First-principles data

We ran r2SCAN meta-GGA on monoclinic SrNb2O6 (gap: HSE06, wavelength: 589, thickness: 500) and found that its theoretical Kane energy at the minimum direct band gap is 0.00 eV.

We ran r2SCAN meta-GGA on CaSiP2 [P4_12_12] (gap: HSE06, wavelength: 589, thickness: 500) and found that its theoretical Kane energy at the minimum direct band gap is 0.00 eV.

When ZnAs [Pbca] (gap: HSE06, wavelength: 589, thickness: 500) is calculated with r2SCAN meta-GGA, the theoretical Kane energy at the minimum direct band gap is 0.32 eV.

We ran r²SCAN+rVV10 on BiAlTe [Pnma] (gap: HSE06, wavelength: 589, thickness: 500) and found that its theoretical Kane energy at the minimum direct band gap is 0.78 eV.

We ran r2SCAN meta-GGA on Ba2PtO3 [Imm2] (gap: HSE06, wavelength: 589, thickness: 500) and found that its theoretical Kane energy at the minimum direct band gap is 0.07 eV.

When orthorhombic Y2TiO5 [Pnma] (gap: HSE06, wavelength: 589, thickness: 500) is calculated with r2SCAN meta-GGA, the theoretical Kane energy at the minimum direct band gap is 0.78 eV.

We ran r2SCAN meta-GGA on ZnGa2SiAs4 [I-42m] (gap: HSE06, wavelength: 589, thickness: 500) and found that its theoretical Kane energy at the minimum direct band gap is 5.39 eV.

When Pb2P2O7 [P-1] (gap: HSE06, wavelength: 589, thickness: 500) is calculated with r2SCAN meta-GGA, the theoretical Kane energy at the minimum direct band gap is 0.03 eV.

We ran r2SCAN meta-GGA on orthorhombic Ba2In2O5 (gap: G0W0, wavelength: 589, thickness: 500) and found that its theoretical Kane energy at the minimum direct band gap is 0.00 eV.

We ran r2SCAN meta-GGA on Ba3Mo2O9 [R-3c] (gap: HSE06, wavelength: 589, thickness: 500) and found that its theoretical Kane energy at the minimum direct band gap is 0.02 eV.